Simulation summary

[PBEsol] Pd₄Cu₅ (space group Immm, no. 71), (0 1 0) facet, 8.0 Å film: work function = 4.76 eV
[r2SCAN] WMoS4, sheet: electron affinity = 4.21 eV
[HSE06] μ-Ta₆Co₇, (101̄1) facet, 12.3 Å film: calculated band gap = 0.00 eV
[OFR2] Mg3TiTa3N8 (space group R-3m), neutral Ta vacancy, 30-atom cell: density of states within about 0.4 eV of the Fermi level = 0.221 states/eV per atom
[r2SCAN+SOC] MgPtAgGa (space group F-43m), (110) surface, 6.7 Å film (remark: doubtful: it includes the strain energy of another functional's geometry): surface energy = 0.93 J/m²
[PET-OMAD-S (machine-learned potential)] Sc₃ZrO (space group Pm3̄m, no. 221), neutral missing scandium atom, 40-atom cell, from the pure elements: defect formation energy = 2.61 eV
[LDA] FeCoPt₂ (space group I4/mmm, no. 139), (1 0 0) facet, 9.4 Å film: density of states within about 0.2 eV of the Fermi level = 1.095 states/eV per atom, spin polarisation near the Fermi level = -56.87 %, largest spin moment on one atom = 3.032 μB
[HSE06] PtGeSb (space group P2₁/c, no. 14), (0 0 1) facet, 8.8 Å film: density of states within about 0.2 eV of the Fermi level = 0.379 states/eV per atom
[r2SCAN] Mg₃BN₃ (space group P6₃/mmc, no. 194), substitutional germanium impurity at the magnesium site (4-fold site), 1 in 24: calculated widest gap near the Fermi level = 0.764 eV, calculated gap between filled and empty levels = 0.764 eV
[PBEsol] BaSr2RhO5 (space group Immm), (100) surface, 3.8 Å film: work function = 2.61 eV
[HSE06+D3] Hf₃Pt₂Se₁₀ (space group C2/m, no. 12), freestanding sheet, 2 layers: cleavage energy = 0.27 J/m²
[DD-r2SCANH] Rb₂TiBr₂Cl₄ (space group I4/mmm, no. 139): calculated band gap = 4.48 eV